DFT results

a-Si:H with 10 at.% H (H12Si108 model), reaction Si-Si + NH3 → Si-NH2 + H-Si of one molecule with one Si-Si bond, scission of a representative 2.33 Å Si–Si bond, attacked end attached to 4 Si, leaving end to 4 Si at 98°, 99° and 102° relative to the scissile bond
functional: rev-vdW-DF2 on r2SCAN+rVV10 geometries
remark: barely checked against measurements; a learned potential made the glass; other bonds change too; probably about 0.2 eV too low, to judge by coupled cluster on molecules
transition-state energy above the molecule's lowest state beside the bond: 4.52 eV

amorphous HfO2 with 6.7 OH per nm², reaction OH* + ethanedithiol → C2H5S2* + H2O (ethanedithiol = 1,2-ethanedithiol), 1.19 nm² cell
functional: HSE06-D3(BJ)//r2SCAN+rVV10
remark: r2SCAN+rVV10 missed its lab check on barriers; a lower path may exist; one patch of a glass that a learned potential made
transition-state energy relative to the adsorbed state: 0.62 eV
ΔE‡ relative to the separated reactants: -0.76 eV